formula, space group, system, theory, remark, result, measured
Cu2STe, "P-4m2, No. 115", -, SCAN, -, N(E) within ~0.2 eV of EF 0.546 states/eV per atom; Fermi velocity averaged over the Fermi surface 5.153 10⁵ m/s, -
In3GaTeS3, Pm, -, r²SCAN, without LO-TO splitting, highest phonon wavenumber at q = 0 (without LO–TO splitting) 336 cm-1, -
PdCu3, Cmcm, -, DFT-LDA, -, N(E) within ~0.2 eV of EF 0.337 states/eV per atom, -
Pd5InP, P4/mmm, -, r²SCAN, -, cell volume per atom 16 Å3/atom, -
Re2STe3, "P-3m1, No. 164", -, r²SCAN, -, N(E) within ~0.4 eV of EF 0.791 states/eV per atom, -
NiCo2GeSi2, P4mm, -, GGA-PBEsol, -, theoretical E_gap 0.0 eV, -
AlAs, "P4_2/mnm, No. 136", uniaxial [110] strain of -2.4%, r²SCAN, -, theoretical E_gap 1.7 eV, unstrained AlAs (F-43m): band gap 2.15 eV (300 K)
GaIn4PSb4, "R3m, No. 160", -, r²SCAN, -, E_f -0.2 eV atom⁻¹, -
CaMg2Y3Te3Se3, Cm, -, r2SCAN+SOC, doubtful: it includes the strain energy of another functional's geometry, "energy of mixing ΔE_mix (reference states: CaYTeSe and MgYTeSe, both in space group R3m) 6.168 meV/atom", -
Ag4AuSn, "C2, No. 5", "uniaxial [001] strain of -3.6%, laterally clamped", GGA-PBEsol, doubtful, E_strain 13.42 meV/atom, -
BeCu2S3SeSn, "P1, No. 1", -, DD-RSH-CAM, -, theoretical E_gap 2.1 eV, -
Br6CsIn2Y, "R3, No. 146", -, HSE, doubtful: two programs disagree under PBEsol, theoretical minimum direct band gap 4.083 eV, -